Calculated properties

Q: What does r²SCAN+rVV10 give for the Ba₂LaInSe₄(001) surface [P2/m, no. 10] (top layer half a layer of BaIn, then 2 Se)?
A: The surface energy is 0.47 J/m2.

Q: What does r²SCAN with HSE06 band edges give for Er on Sr's site in SrSeO3 [P21/m]?
A: The emission width at 300 K (hole capture at charge 0) is 0.85 eV.

Q: What does r²SCAN+rVV10 give for the C₁₆H₂₀CoN₁₄S₂(010) surface [P1̄, no. 2] (top layer H (out of 3 H), then 2 H (out of H₂N₂), C (out of CH), C, H (out of CH), 2 N (out of H₂N₂), 2 H (out of 3 H) and CHN)?
A: The tensile surface stress averaged over directions is 0.1 N/m.

Task: estimate the r2SCAN result for the FeBe₅(110) surface [F4̄3m, no. 216] (top layer half a layer of Be, then FeBe₃).
Answer: work function 4.48 eV

Q: What does r2SCAN give for the TmNiB₄(010) surface [Pbam, no. 55] (top layer 2 B, then Tm)?
A: The outer atoms move out from slab middle (B) is -0.06 Å.

Task: estimate the r²SCAN with HSE06 band edges result for In incorporated on the Cd sublattice in Mg₅CdS₆ [C2/m, no. 12] (in the growth regime where the defect forms most readily).
Answer: formation energy with Fermi level at valence band top (charge +1) -1.75 eV and formation energy with Fermi level at valence band top (charge -1) 3.47 eV

Task: estimate the r2SCAN result for the Ca₃Au₃In(001) surface [Pnma, no. 62] (top layer half a layer of Ca, then Au).
Answer: surface energy 0.86 J/m2

Q: What does r2SCAN give for the aluminum–tin anti-site defect pair in Ba₃Al₂Sn₂ [Immm, no. 71] (charge: 0)?
A: The energy to exchange two nearby atoms is 0.62 eV.

Task: estimate the r2SCAN result for the Nd₂Zn₅Sn(100) surface [Cmcm, no. 63] (top layer Nd₂Zn₅Sn, then Nd₂Zn₅Sn).
Answer: work function 4.01 eV

Q: What does DD-RSH-CAM give for a vacant S site in Bi₄Se₃S₃ [Pmc2₁, no. 26] (2b position, fractional coordinates 0.5, 0.45, 0.27) (remark: further charges may be stable)?
A: The transition level above valence band (+2/0) is 1.36 eV and the transition level below conduction band (+2/0) is 0.25 eV.

Q: What does r2SCAN give for a disordered solid solution of AlₓB₁₋ₓP (x = 0.923) [F4̄3m, no. 216]?
A: The mean nearest neighbour distances (Al–P) is 2.37 Å and the mean nearest neighbour distances (B–P) is 2.07 Å.

Q: What does r2SCAN give for the (001) surface of Y3ScAl4 [P4/mmm] (ending in Al over Y, Al, Y, Al and Sc)?
A: The work function is 3.88 eV.